Simulation summary

According to r²SCAN+U, CaMnTi8(PO4)12 (space group R-3, no. 148) has a bulk-to-shear modulus ratio of 1.62, a longitudinal elastic wave velocity (vl) of 7.34 km s⁻¹, a speed of sound (transverse waves) of 4.27 km s⁻¹, a mean sound speed of 4.74 km s⁻¹, a θ_Debye of 603 K and an amorphous limit of the lattice thermal conductivity of 1.6 W/m-K.